{"formula": "bare c-TaN(100) (distorted)", "case": "inhibitor layer of trimethoxy(propyl)silane (bound by Si(nPr)(OMe)3 → SiC6H15O3* + ½ H2), 1.54 nm² cell, 0.6 molecules per nm²", "xc": "r2SCAN+rVV10", "remark": "its electronic state is in doubt", "mean length of the Si-N bonds to the surface [Å]": 1.77, "mean length of the C-Ta bonds to the surface [Å]": 2.36, "mean length of the O-Ta bonds to the surface [Å]": 2.17, "mean Bader charge of a molecule's largest adsorbed fragment [e]": -0.47, "change in the cell's dipole moment from the uninhibited surface (positive if its positive end points outward) [e Å]": 0.49}